Simulation summary

BPSG with an atomic ratio B:P:Si = 3:2:14 (modeled as Si₂₈B₆P₄O₇₅), reaction Si-O + HCl → Si-Cl + H-O of one molecule with one Si-O bond, lowest found in a search over such bonds by PBE0-D3(BJ) on r2SCAN+rVV10 geometries (remark: barely checked against measurements; the glass is a bond-switching model; probably about 0.2 eV too low, to judge by coupled cluster on molecules; a higher saddle may lie on the way) → transition-state energy (relative to the free gas and the empty glass) 0.82 eV
Y/F co-doped SrZrO₃ perovskite (1 Y replacing Zr and 1 F replacing O per 8 f.u.), lowest arrangement found, stress-free, space group P1, pseudocubic axes a ≤ b ≤ c by LDA (remark: not checked against measurements) → lattice constant a 4.069 Å, lattice constant b 4.076 Å, lattice constant c 4.077 Å, volume per formula unit 67.61 Å³, mean bond angle at the anions that join octahedra 152.7 degrees, largest deviation of a cell angle from 90° 0.7 degrees
monoclinic HfO₂ (P2₁/c), substitutional silver on the hafnium site, charge +1 by r2SCAN (remark: such values missed their lab check, which had only other elements) → initial-state Hf 4f binding-energy shift from the perfect crystal (one atom 3.2 Å from the defect's centre) 0.25 eV, initial-state Hf 4f binding-energy shift from the perfect crystal (one atom 3.4 Å from the defect's centre, the 3rd highest in value of 3 sorts there) 0.16 eV, initial-state Hf 4f binding-energy shift from the perfect crystal (one atom 3.4 Å from the defect's centre, the 2nd highest in value of 3 sorts there) 0.23 eV, initial-state Hf 4f binding-energy shift from the perfect crystal (one atom 3.4 Å from the defect's centre, the highest in value of 3 sorts there) 0.30 eV, initial-state Hf 4f binding-energy shift from the perfect crystal (one atom 3.6 Å from the defect's centre, the lower in value of 2 sorts there) -0.02 eV, initial-state Hf 4f binding-energy shift from the perfect crystal (one atom 3.6 Å from the defect's centre, the higher in value of 2 sorts there) 0.08 eV
near-interface O vacancy in a-Al₂O₃/β-Ga₂O₃(2̄01), 3.7 Å into the amorphous Al2O3 from interface 1, at a site bonded to 3 Al by HSE06 (remark: one site in one model) → net spin moment (charge state +1) 1 μB, shortest distance across the vacancy, Al-Al (charge state +1) 3.40 Å, largest Hirshfeld spin of one atom, on Al (charge state +1) 0.41 μB
dissociation step Ru(CO)₅(a) → Ru(CO)₄(a) + CO(a) on the Al-terminated RuAl(100) slab with extra Al preadsorbed at an areal density of 14.9 nm⁻², 1.61 nm² cell by RPBE//rev-vdW-DF2 (remark: an adsorbed state may be short-lived; the surface itself rearranges; the layer is metastable; further bonds break past the saddle) → activation barrier from the adsorbed reactant 0.11 eV
zinc-blende CdTe (F-43m), In on Cd's site next to interstitial H, charge 0, C3v symmetry by HSE06 at r2SCAN's lattice → bond length H-In (at the defect, 64-site cell, one k-point) 1.776 Å
gallium zinc oxide (amorphous, 2 Ga per 1 Zn), Zn atom (neighbours O at 1.87, 1.92, 1.94 and 2.46 Å; nearest metal Ga at 2.82 Å; 2.81 Å from the defect) at interstitial H (charge +1; as a hydroxyl; nearest metals Ga at 2.3 Å, Ga at 2.5 Å, Ga at 2.5 Å, Ga at 2.7 Å and Zn at 2.8 Å) by HSE06 ΔSCF on r2SCAN geometries (remark: not checked against measurements; a learned potential made the glass; includes a lasting rearrangement of the glass; without the cell's charged background, about 0.2 eV higher per unit of positive charge) → core-level Zn 2p binding-energy shift (relative to its element's mean in the defect-free film) 0.66 eV
RuCp2 adsorbed on Ru(10-15) precovered with 11.8 H per nm², 1.69 nm² cell by optB88-vdW//rev-vdW-DF2 (remark: the same calculation in rev-vdW-DF2 missed its lab check on clean surfaces; an adsorbate's ring lies on the surface, and has nearly left its metal; an adsorbed state may be short-lived; it binds differently on the clean surface) → change in adsorption energy from the clean surface (positive if weaker) 1.32 eV
amorphous In-Zn oxide (In:Zn = 1:2), Zn atom (bonded to 4 O; 2.15 Å from the defect) at an O vacancy (charge +2; the missing O was bonded to 2 In and 2 Zn; nearest metals Zn at 2.2 Å, Zn at 2.7 Å, In at 2.8 Å, In at 3.0 Å and Zn at 3.1 Å) by LAK on r2SCAN geometries (remark: such values missed their lab check; a learned potential made the glass) → quadrupole coupling C_Q of ⁶⁷Zn 35.6 MHz
indium zinc oxide (amorphous, 2 In per 1 Zn), O atom (bonded to 4 In; 2.43 Å from the defect) at interstitial H (charge -1; as a hydroxyl; nearest metals Zn at 2.5 Å, In at 2.6 Å, In at 2.6 Å, Zn at 2.7 Å and In at 2.9 Å) by r2SCAN (remark: not checked against measurements; a learned potential made the glass; it may ionize in a larger cell; metals trap two of the electrons, and in HSE06 such forms are almost never as stable as charge +1; includes a lasting rearrangement of the glass; without the cell's charged background, about 0.2 eV higher per unit of positive charge; with the core hole its sign may differ) → initial-state O 1s binding-energy shift (relative to its element's mean in the defect-free film) -0.41 eV, initial-state O 1s binding-energy shift (relative to the same atom without the defect) 0.09 eV
Ni atom dissolved interstitially in amorphous AlN, charge -1, mean over cells' lowest sites by r2SCAN (remark: this method missed its lab check; a learned potential made the glass; charge or spin leaves the guest in some cells) → distance from Ni to its nearest atom 1.96 Å
wurtzite GaN, fluorine-scandium pair (F_N–Sc_Ga), net spin 1 μB at charge +1 and 0 μB at charge 0 by r2SCAN (remark: one charge is never the lowest (negative U); it has rearranged away from the named sites) → mass-weighted displacement ΔQ between the charge states (+1/0) 4.61 amu^½ Å, largest displacement of an atom between the charge states (+1/0) 0.57 Å
clean Ge(111)-2×2 with adatoms, reaction GaCl3(g) → GaCl2* + Cl* (dissociative adsorption; GaCl2 goes to the Ge rest atom and Cl to the Ge adatom) at an adatom and the nearest rest atom (bare Ge and bare Ge), 1.66 nm² cell by transition-state theory on HSE06-D3(BJ)//r2SCAN+rVV10 (remark: r2SCAN+rVV10 missed its lab check on barriers) → log10 of the rate constant of crossing the barrier in s⁻¹ (from the adsorbed state, 300 °C) 9.5, log10 of the rate constant of crossing the barrier in s⁻¹ (from the adsorbed state, 400 °C) 9.9, log10 of the rate constant of crossing the barrier in s⁻¹ (from the adsorbed state, 500 °C) 10.3
clean Ni(111), ordered monolayer of the carboxylic acid C12H24O3 (R-COOH → RCOO* + ½ H2, R = 11-hydroxyundecyl), 3.85 molecules per nm², 1 per cell by optB88-vdW on rev-vdW-DF2 geometries (remark: not checked against measurements; uncertain by about 0.2 μB) → change in the ferromagnetic slab's spin moment on coating 0.1 μB per molecule
uncovered TiN(100), band of the Ti-Cl stretch of Cl bonded to Ti (one mode per cell) at the reacting site after the step HfCl4 → HfCl3* + Cl*, 1.2 nm² cell by r2SCAN+rVV10 (remark: such values missed their lab check in r2SCAN+rVV10; the product may have lower forms; less sure, as it couples to atoms that were held) → harmonic wavenumber 313 cm-1
CH₃CH₂OH* → CH₃CH₂O* + H* on Rh(111) at a MeCp precoverage of 1.9 nm⁻², 1.57 nm² cell by r2SCAN+rVV10//rev-vdW-DF2 (remark: the same calculation in rev-vdW-DF2 missed its lab check on clean surfaces' barriers; the slab's lower magnetic state isn't used) → activation barrier from the adsorbed reactant 0.65 eV, reverse activation barrier from the separately adsorbed products 0.93 eV
ScAl (Pm3̄m), neutral aluminum vacancy, rich limits set by the pure elements or spontaneous vacancies, ignoring other compounds by PBEsol on r2SCAN geometries (remark: not checked against measurements) → formation energy (Sc-rich) 0.58 eV, formation energy (Al-rich) 1.51 eV
α-Al₂O₃ (R3̄c), substitutional sodium on the aluminum site, charge -2 by PBEsol (partly with r2SCAN force constants) + T-matrix (remark: not checked against measurements; the defect's scattering is probably a little low; a charged defect's resonance can depend on the cell's size) → lowest resonant phonon-scattering frequency (sharp or broad, from the scattering phase shifts) 7.2 THz
monoclinic ZrO₂, fluorine-nitrogen pair (F_O–N_O), charge +1, spin 1/2, on the O site with 3 Zr at a mean 2.09 Å and the O site with 3 Zr at a mean 2.09 Å, about C1 symmetry, nucleus: Zr with 5 O at 2.04 to 2.23 Å, 1 F at 2.20 Å and 1 N at 2.20 Å, 2.2 Å from the atom with the most spin by DD-PBE0 on HSE06 geometries (remark: this charge is never the stable one; the isotropic part is numerically unsure by about 3 MHz; the isotropic part lacks core polarization) → isotropic ⁹¹Zr hyperfine coupling a 10.3 MHz
amorphous SiO₂ with a monoclinic HfO₂(001) overlayer, Hf atom (bonded to 6 O at 2.05 to 2.32 Å and 1 Si at 2.82 Å; 1.9 Å from the defect's centre; 1.0 Å into the monoclinic HfO2 from the interface) at an O vacancy (charge 0; 0.6 Å into the amorphous SiO2 from the interface) in a stack by r2SCAN ΔSCF on HSE06 geometries (remark: atoms' shifts narrowly missed their lab check; one small model of the interface; the frozen core made Hf's shifts 21% too large in test molecules) → core-level Hf 4f binding-energy shift (relative to the mean line inside the monoclinic HfO2 without the defect) 0.27 eV
anatase TiO₂(001) surface hydroxylated with 4.7 singly coordinated (terminal) OH per nm², reaction (O)2Ti(NMe2)2* + H2O → (O)2Ti(NMe2)(OH)* + HNMe2 (co-reactant's ligand exchange; following O-H* + Ti(NMe2)4 → O-Ti(NMe2)3* + HNMe2 and then O-H* + O-Ti(NMe2)3* → (O)2Ti(NMe2)2* + HNMe2; the grafted Ti is bonded to two O of the surface), 1.28 nm² cell by transition-state theory on ωB97M-V//r2SCAN+rVV10 (remark: r2SCAN+rVV10 missed its lab check on barriers; other bonds change too; the starting fragment isn't quite the equation's) → log10 of the rate constant of crossing the barrier in s⁻¹ (from the adsorbed state, 100 °C) 1.2, log10 of the rate constant of crossing the barrier in s⁻¹ (from the adsorbed state, 200 °C) 3.5, log10 of the rate constant of crossing the barrier in s⁻¹ (from the adsorbed state, 300 °C) 5.0, log10 of the rate constant of crossing the barrier in s⁻¹ (from the adsorbed state, 400 °C) 6.0
decomposition of Al(CH₃)₃I* to Al(CH₃)₂I* + CH₃* on D0₂₃-structured (I4/mmm) ZrAl₃(110) with Al termination by r2SCAN+rVV10//rev-vdW-DF2 (remark: this method puts whole depositions too far uphill; an adsorbate has partly split) → reaction energy (each species adsorbed separately) -0.51 eV
polar orthorhombic (Pca21) ZrO2 with La on 6.25% of the cation sites and compensating vacancies on 1.56% of the O sites, (111) film at +2% biaxial strain, one quasi-random Zr30La2O63 cell, uniform polarization reversal through the tetragonal structure by HSE06 on r2SCAN+rVV10 geometries (remark: the tetragonal structure is distorted) → theoretical band gap (at the transition state) 4.8 eV
Ca-doped antipolar orthorhombic Pbca Hf₀.₅Zr₀.₅O₂ with 6.25% Ca on the cation sites and 3.12% charge-compensating O vacancies on the O sites, clamped to the polar phase's (001) plane at +2% biaxial strain, in its own lowest orientation, one quasi-random Hf15Zr15Ca2O62 cell by PBEsol (remark: not checked against measurements) → energy relative to the polar Pca21 film -30.3 meV per formula unit
otherwise H-terminated Si(110), band of the bend of GeH bonded to Ge and two Si (mixed with the wag of AsH2 bonded to Ge; 2 modes per cell) at the reacting site after the step AsH3(g) → AsH2* + H* (at two bonded surface atoms (bare Ge and bare Ge)), 1.3 nm² cell by PBEsol (remark: the product may have lower forms) → harmonic wavenumber (intensity-weighted mean) 553 cm-1
amorphous In-Ga-Zn oxide (In:Ga:Zn = 1:4:1), Ga atom (bonded to 4 O; 3.75 Å from the defect) at an O vacancy (charge +2; the missing O was bonded to 2 Ga and 1 Zn; nearest metals Ga at 2.3 Å, Zn at 2.4 Å, Ga at 2.6 Å, Ga at 3.5 Å and Ga at 3.6 Å) by r2SCAN (remark: not checked against measurements; a learned potential made the glass; without the cell's charged background, about 0.2 eV higher per unit of positive charge; with the core hole its sign may differ) → initial-state Ga 1s binding-energy shift (relative to its element's mean in the defect-free film) -0.42 eV, initial-state Ga 1s binding-energy shift (relative to the same atom without the defect) 0.08 eV
gaseous SiMe3Et, name: ethyltrimethylsilane by binary-encounter-Bethe (BEB) theory on Hartree-Fock orbitals with an ωB97M-V threshold (remark: this method missed its lab check) → peak total electron-impact ionization cross section 17.6 Å²
SiCl3CH3 adsorbed on Si/Ti-terminated Ti5Si3(0001) by detailed balance with unit sticking on optB88-vdW//rev-vdW-DF2 (remark: the same calculation in rev-vdW-DF2 missed its lab check on binding energies; the program warned about an electronic state) → log10 of the desorption rate constant in s⁻¹ (200 °C) 6.0, log10 of the desorption rate constant in s⁻¹ (300 °C) 7.9, log10 of the desorption rate constant in s⁻¹ (400 °C) 9.1
wurtzite ZnO (P6₃mc), substitutional molybdenum on the zinc site, net spin 0 μB at charge +4 and 1 μB at charge +3 by HISS (remark: an unsure charge correction; this method missed its lab check) → transition level above valence band (+4/+3) 0.61 eV, transition level below conduction band (+4/+3) 2.85 eV
Si-O bond breaking by H2O in the water-solvated Si(OSiH₃)(OH)₂-OH cluster model of SiO₂, 3 further explicit waters, in pure water, associative path by ωB97M-V/C-PCM//B3LYP-D4 (remark: this method missed its lab check; the change with temperature is unreliable) → log10 of the Eyring rate per bond in s⁻¹ (80 °C, in pure water) -2.4, log10 of the Eyring rate per bond in s⁻¹ (160 °C, in pure water) -1.4
4H-SiC (P6₃mc), gallium-oxygen pair (Ga_Si–Oᵢ), 4H polytype, charge 0, spin 1/2, on the quasi-cubic site of Si, about Cs symmetry, nucleus: C with 4 Si at 1.86 to 1.90 Å, 2.83 Å from the atom with the most spin, mean of 2 alike by r2SCAN on HSE06 geometries → net spin on the atom (in its Voronoi cell) 0.037 electrons
amorphous Ga2O3, Ga atom (bonded to 5 O; 3.66 Å from the defect) at an O vacancy holding one H (charge +1; as H on metal; the missing O was bonded to 3 Ga; nearest metals Ga at 2.0 Å, Ga at 2.0 Å, Ga at 2.2 Å, Ga at 3.1 Å and Ga at 3.3 Å) by r2SCAN (remark: not checked against measurements; a learned potential made the glass; without the cell's charged background, about 0.2 eV higher per unit of positive charge; with the core hole its sign may differ) → initial-state Ga 1s binding-energy shift (relative to its element's mean in the defect-free film) 0.30 eV, initial-state Ga 1s binding-energy shift (relative to the same atom without the defect) 0.14 eV